According to DFT-PBEsol, HgRuP2 (space group R3m) has a D(E) averaged from about 0.2 eV below to about 0.2 eV above EF of 0.755 states/eV per atom and a Fermi-surface average of vF of 3.905 10⁵ m/s.
According to rev-vdW-DF2, orthorhombic Ti₂NbHfO₈ (space group #47) (at 4 GPa) has a D(E) averaged from about 0.4 eV below to about 0.4 eV above EF of 0.391 states/eV per atom.
According to DFT (LDA), orthorhombic PdFe₄ (space group #69) has a magnetic moment of 2.0 μB/atom.
According to PET-OMat-S (machine-learned potential), hexagonal Sc₅Ge₃ (space group #193) has an E_form of -0.8 eV atom⁻¹.
At the MACE-MPA-0 (machine-learned potential) level, Nb3TaC3Si (space group P3m1) shows a frequency of the lowest Γ-point optical mode (negative values denote imaginary frequencies) of 51.91 cm⁻¹.
At the LDA (VWN) level, tetragonal CuRh₂ (space group #140) shows a magnetic moment of 0.2 μB/atom.
At the EAM (force field) level, TaW4Mo3 (space group Cmmm) (-1% uniaxial strain along [010]) shows a volume of 16 Å^3/atom.
At the DFT-PBE level, hexagonal SnGe (space group #194) shows a polycrystalline shear wave velocity of 1.569 km s⁻¹ and a θD^el of 179.6 K.
According to optB88-vdW, trigonal CuCo (space group #156) ((0001)-plane biaxial strain: +0.75%) has a volume of 11 Å^3/atom.
According to RPBE, cubic perovskite lead titanium oxide (initial space group: Pm-3m) has a computed E_gap of 1.5 eV.
At the DFT-PBE level, AgCu2Ge (space group Pm) shows a volume of 15 Å^3/atom.
According to BLYP, cubic perovskite cesium cadmium fluoride (remark: without LO-TO splitting) has a top zone-centre optical mode of 337 cm⁻¹.